## bilayer of WSSe (Se-W-S from the bottom) on WSe2 in AbA AcA stacking, site order bottom to top, uppercase = anion, coherently strained layers
HSE06-D3(BJ) on r2SCAN+rVV10 geometries results
remark: not checked against measurements; sensitive to the layer spacing, which this method didn't relax
energy relative to AbA BaB stacking: 136.44 meV per unit cell

## a bilayer of MoSSe (S-Mo-Se from the bottom) on WSe2 in AbA CbC stacking, sites lettered from the bottom, anions in capitals, strained to a common lattice
HSE06-D3(BJ) on r2SCAN+rVV10 geometries results
remark: not checked against measurements; sensitive to the layer spacing, which this method didn't relax
energy relative to AbA BaB stacking: 20.50 meV per unit cell

## bilayer of WSSe (Se-W-S from the bottom) on MoSSe (Se-Mo-S from the bottom) with its upper layer shifted 7/12 of the cell's long diagonal from AbA AcA stacking, sites lettered from the bottom, anions in capitals, strained to a common lattice, AbA BaB is at 1/3
r2SCAN+rVV10 results
remark: not checked against measurements
energy relative to AbA BaB stacking: 22.54 meV per unit cell
interlayer spacing between the facing atomic planes: 3.305 Å
electrostatic potential step (vacuum above minus below): -1340.2 mV

## a bilayer of H-WSTe (S-W-Te from the bottom) on MoSe2 midway between AbA BaB and AbA CbC stacking, sites lettered from the bottom, anions in capitals, strained to a common lattice
r2SCAN+rVV10 results
remark: not checked against measurements
energy relative to AbA BaB stacking: 18.93 meV per unit cell
interlayer spacing between the facing atomic planes: 3.268 Å
electrostatic potential step (vacuum above minus below): 1428.7 mV

## bilayer of MoSSe (Se-Mo-S from the bottom) on MoSSe (S-Mo-Se from the bottom) midway between AbA BaB and AbA CbC stacking, stacking sequence read from the bottom up, capital letters denote anions
HSE06-D3(BJ) on r2SCAN+rVV10 geometries results
remark: not checked against measurements; sensitive to the layer spacing, which this method didn't relax
energy relative to AbA BaB stacking: 41.11 meV per unit cell

## bilayer of WSSe (S-W-Se from the bottom) with its upper layer shifted 5/6 of the cell's long diagonal from AbA AcA stacking, sites lettered from the bottom, anions in capitals, AbA BaB is at 1/3
r2SCAN+rVV10 results
remark: not checked against measurements
energy relative to AbA BaB stacking: 48.23 meV per unit cell
interlayer spacing between the facing atomic planes: 3.557 Å
electrostatic potential step (vacuum above minus below): 1378.8 mV